| Compound | Space group | Method | Calculated band gap [eV] | observed |
|---|---|---|---|---|
| Pd1 Sc1 Zn2 | Cmcm | r²SCAN | 0.00 | - |
| K3 P7 S19 | P2_1 | DD-r2SCANH | 3.50 | - |
| O4 Ru1 Se1 | C2/m | HSE06 | 2.24 | - |
| Cl7 Ga1 Pb2 | Pmn2_1 | HSE06 | 4.83 | - |
| Si3O5F2 | Ama2 | HSE06 | 7.75 | - |
| strontium hydride iodide (SrHI) | P4/nmm | HSE06 | 4.32 | - |
| Al1 F6 K2 Li1 | P-3m1 | r2SCAN0 | 11.49 | - |
| bismuth selenide bromide (BiSeBr) | Pnma | DD-r2SCANH with spin-orbit coupling | 1.72 | optical gap = 1.54 eV (light polarised E perpendicular to c) |
| ThTaO4Cl | P-1 | HSE06 | 6.04 | - |
| Cs3AsCl6 | R-3c | HSE06 | 4.51 | - |
| Ca1 F3 Li1 | C222_1 | r2SCAN0 | 10.60 | - |
| barium aluminum sulfide (BaAl2S4) | I-4 | HSE06 | 5.00 | BaAl2S4 (cubic, Pa-3): band gap = 4.1 eV |
| Au1 Ba2 Br1 O3 | Cmcm | HSE06 | 1.49 | - |
| Ti2Nb4HgSn | Pmmm | r²SCAN | 0.00 | - |
| barium indium tantalate (Ba2InTaO6) | P4/mmm | r2SCAN+rVV10 | 0.94 | - |
| Al1 Ge2 La2 | Immm | r²SCAN | 0.00 | - |